{"compound": "Al10Ge2O19", "space_group": "#1", "method": "HSE06", "theoretical energy band gap [eV]": 4.34}
{"compound": "thallium lutetium sulfide TlLuS2", "space_group": "#166", "method": "DD-r2SCANH with spin-orbit coupling", "theoretical energy band gap [eV]": 1.96}
{"compound": "cadmium zinc tin antimonide CdZnSn2Sb4", "space_group": "#82", "method": "HSE06", "theoretical energy band gap [eV]": 0.36}
{"compound": "Bi2STe2(100)", "space_group": "#62", "method": "r2SCAN+rVV10", "semi-local DFT electron affinity (EA) [eV]": 4.35, "ionization energy (IE) calculated with a semilocal XC functional [eV]": 5.11}